Calculated properties

Compound; Symmetry; System; Method; Remark; Net spin on the atom (in its Voronoi cell) [electrons]
monoclinic HfO2; P21/c; Zr on Hf's site next to interstitial Cu, charge +2, spin 1/2, about C1 symmetry, nucleus: Cu with 4 O at 1.90 to 1.91 Å and 2 Hf at 2.55 Å, part of the defect and with the most spin; PBEsol on HSE06 geometries; -; 0.510
4H-SiC; P63mc; Mg on Si's site next to interstitial F, 4H polytype, charge 0, spin 1/2, on the quasi-cubic site of Si, about Cs symmetry, nucleus: C with 3 Si at 1.81 to 1.83 Å and 1 Mg at 2.02 Å, 3.61 Å from the atom with the most spin, mean of 2 alike; r²SCAN on HSE06 geometries; -; 0.041
diamond cubic Si; Fd-3m; N on Si's site next to Se on Si's site, charge 0, spin 1/2, about C3v symmetry, nucleus: Si with 4 Si at 2.35 to 2.37 Å, 3.75 Å from the atom with the most spin, mean of 6 alike; PBEsol on HSE06 geometries; "the cell is far too small for this state; sensitive to the k-mesh"; 0.010
HfZrO₄ (HZO); Pc, monoclinic; Al_{Zr}–Y_{Zr} pair, polar orthorhombic phase, Hf and Zr in alternate (001) planes, charge -1, spin 1/2, about C1 symmetry, nucleus: Hf with 7 O at 2.06 to 2.32 Å, 3.58 Å from the atom with the most spin; DD-PBE0 on HSE06 geometries; this charge is never the stable one; -0.001